Calculated properties

r2SCAN on a learned potential's geometries run on added bromine atom in amorphous Ti₄₂Si₈N₅₀, averaged over the simulated samples (remark: a learned potential made the glass; too high, as those sites weren't relaxed in DFT) finished: median site-energy offset above the most stable site, excluding it = 4.61 eV